First-principles data

Calculations on Ca₄IrSn₈ (space group #25) with r2SCAN meta-GGA yield a nearest neighbours (Ir–Sn) of 2.57 Å, a nearest neighbours (Sn–Sn) of 2.92 Å and a nearest neighbours (Ca–Sn) of 3.19 Å.
With r2SCAN meta-GGA, we obtain for Ag₁₂Al₅Ca₂ (space group #166) a nearest neighbours (Ag–Al) of 2.66 Å, a nearest neighbours (Al–Al) of 2.66 Å and a nearest neighbours (Ca–Ag) of 3.30 Å.
With r2SCAN+rVV10, we obtain for Au₂BaSb₂Sc (space group #164) a nearest neighbours (Au–Sb) of 2.73 Å, a nearest neighbours (Sc–Au) of 2.99 Å and a nearest neighbours (Ba–Sb) of 3.49 Å.
With r2SCAN meta-GGA, we obtain for Na₂O₁₂P₄Pb (space group #125) a nearest neighbours (P–O) of 1.49 Å, a nearest neighbours (Na–O) of 2.32 Å and a nearest neighbours (Pb–O) of 2.62 Å.
With r2SCAN meta-GGA, we obtain for KBaPuO4 (space group I4mm) a nearest neighbours (Pu–O) of 1.99 Å, a nearest neighbours (Ba–O) of 2.61 Å and a nearest neighbours (K–O) of 2.66 Å.
With r2SCAN+rVV10, we obtain for BiLa₃Pt (space group #62) a nearest neighbours (La–Pt) of 2.95 Å and a nearest neighbours (La–Bi) of 3.26 Å.
With r2SCAN meta-GGA, we obtain for F₆Rb₂ScTl (space group #148) a nearest neighbours (Sc–F) of 2.02 Å, a nearest neighbours (Tl–F) of 2.70 Å and a nearest neighbours (Rb–F) of 2.81 Å.
With r2SCAN meta-GGA, we obtain for AgCuSe₃ (space group #15) a nearest neighbours (Se–Se) of 2.35 Å, a nearest neighbours (Cu–Se) of 2.36 Å and a nearest neighbours (Ag–Se) of 2.69 Å.
With r2SCAN meta-GGA, we obtain for Ba₂O₆SrU (space group #225) a nearest neighbours (U–O) of 2.07 Å, a nearest neighbours (Sr–O) of 2.38 Å and a nearest neighbours (Ba–O) of 3.16 Å.
Calculations on CuHf (space group #99) with r2SCAN meta-GGA yield a nearest neighbours (Cu–Cu) of 2.58 Å and a nearest neighbours (Hf–Cu) of 2.74 Å.
With r2SCAN+U, we obtain for Ba₂O₆PaW (space group #225) a nearest neighbours (W–O) of 2.11 Å, a nearest neighbours (Pa–O) of 2.17 Å and a nearest neighbours (Ba–O) of 3.03 Å.
Calculations on Ga₃LaRu₂ (space group #191) with r2SCAN meta-GGA yield a nearest neighbours (Ru–Ga) of 2.58 Å and a nearest neighbours (La–Ru) of 3.19 Å.
Calculations on GeLa₆Mg₂₃ (space group #225) with r2SCAN meta-GGA yield a nearest neighbours (Mg–Mg) of 3.00 Å and a nearest neighbours (La–Ge) of 3.04 Å.
With r2SCAN meta-GGA, we obtain for MgAl5 (space group P1) a nearest neighbours (Al–Al) of 2.79 Å and a nearest neighbours (Mg–Al) of 2.88 Å.
With r2SCAN+U, we obtain for Rb2CuCdF6 (space group Cmmm) a nearest neighbours (Cu–F) of 1.90 Å, a nearest neighbours (Cd–F) of 2.18 Å and a nearest neighbours (Rb–F) of 2.97 Å.
With r2SCAN meta-GGA, we obtain for DyMg (space group Pm-3m) a nearest neighbours (Dy–Mg) of 3.28 Å.
Calculations on PtRh₂Zn₃Zr₃ (space group #189) with r2SCAN meta-GGA yield a nearest neighbours (Pt–Zn) of 2.57 Å, a nearest neighbours (Rh–Zn) of 2.64 Å and a nearest neighbours (Zr–Rh) of 2.78 Å.
Calculations on Ca₂Rb₂Se₆U (space group #12) with r2SCAN+rVV10 yield a nearest neighbours (U–Se) of 2.70 Å, a nearest neighbours (Ca–Se) of 2.94 Å and a nearest neighbours (Rb–Se) of 3.41 Å.
With r2SCAN meta-GGA, we obtain for Cu₃GeZn (space group #2) a nearest neighbours (Cu–Ge) of 2.46 Å and a nearest neighbours (Cu–Zn) of 2.50 Å.
With r2SCAN+rVV10, we obtain for BrClHSc (space group #187) a nearest neighbours (Sc–H) of 2.04 Å, a nearest neighbours (Sc–Cl) of 2.64 Å and a nearest neighbours (Sc–Br) of 2.75 Å.
Calculations on BaMg₂Pt₂ (space group #139) with r2SCAN meta-GGA yield a nearest neighbours (Mg–Pt) of 2.71 Å and a nearest neighbours (Ba–Pt) of 3.38 Å.
Calculations on Au₄BiMn (space group #123) with r2SCAN meta-GGA yield a nearest neighbours (Au–Au) of 2.78 Å, a nearest neighbours (Mn–Au) of 2.83 Å and a nearest neighbours (Au–Bi) of 3.12 Å.
Calculations on Au₂Ga₃Sr₃ (space group #63) with r2SCAN meta-GGA yield a nearest neighbours (Ga–Ga) of 2.45 Å, a nearest neighbours (Au–Ga) of 2.63 Å, a nearest neighbours (Sr–Ga) of 3.24 Å and a nearest neighbours (Sr–Au) of 3.26 Å.
With r2SCAN meta-GGA, we obtain for CGaMnSc₂ (space group #123) a nearest neighbours (Mn–C) of 1.97 Å, a nearest neighbours (Sc–C) of 2.24 Å and a nearest neighbours (Sc–Ga) of 2.99 Å.